Task: estimate the PBEsol result for orthorhombic VNi2 (Cmcm, no. 63).
Answer: longitudinal sound velocity v_l (polycrystalline) 6.474 km s⁻¹, shear sound speed (polycrystalline) 3.278 km s⁻¹ and Debye temperature from elastic constants 490.7 K

Task: estimate the HSE06 result for hexagonal TaNbTe2 (P-62m, no. 189).
Answer: longitudinal sound velocity v_l (polycrystalline) 4.820 km s⁻¹, shear sound speed (polycrystalline) 2.690 km s⁻¹ and Debye temperature from elastic constants 323.0 K

Q: What does PBEsol give for monoclinic Ti3Zn2CuGa6 (C2/m, no. 12)?
A: The longitudinal sound velocity v_l (polycrystalline) is 5.608 km s⁻¹, the shear sound speed (polycrystalline) is 3.307 km s⁻¹ and the Debye temperature from elastic constants is 448.4 K.

Task: estimate the HSEsol result for monoclinic Cu2Ga2SeS3 (C2, no. 5).
Answer: longitudinal sound velocity v_l (polycrystalline) 5.288 km s⁻¹, shear sound speed (polycrystalline) 2.799 km s⁻¹ and Debye temperature from elastic constants 348.8 K

Task: estimate the LDA result for cubic Mo6SnGe (Pm-3, no. 200).
Answer: longitudinal sound velocity v_l (polycrystalline) 6.293 km s⁻¹, shear sound speed (polycrystalline) 3.398 km s⁻¹ and Debye temperature from elastic constants 456.1 K

Q: What does HSE06 give for Cu3SbS4 (P-43m)?
A: The longitudinal sound velocity v_l (polycrystalline) is 4.886 km s⁻¹, the shear sound speed (polycrystalline) is 2.553 km s⁻¹ and the Debye temperature from elastic constants is 315.1 K.

Task: estimate the r2SCAN result for orthorhombic Ga3AlP2Sb2 (Cmm2, no. 35).
Answer: longitudinal sound velocity v_l (polycrystalline) 5.188 km s⁻¹, shear sound speed (polycrystalline) 3.041 km s⁻¹ and Debye temperature from elastic constants 346.0 K

Task: estimate the PET-OMAD-S (machine-learned potential) result for cubic Au3TaSe4 (P-43m, no. 215).
Answer: longitudinal sound velocity v_l (polycrystalline) 2.668 km s⁻¹, shear sound speed (polycrystalline) 1.461 km s⁻¹ and Debye temperature from elastic constants 160.4 K